DFT results

Within r²SCAN+rVV10, a film of cubic Ta(110) on orthorhombic ZrGe(001) is found to have an ideal work of separation (W_sep) of 3.72 J/m², a minimum interfacial distance of 2.61 Å and a Φ(Ta) − Φ(ZrGe) of 1.24 eV.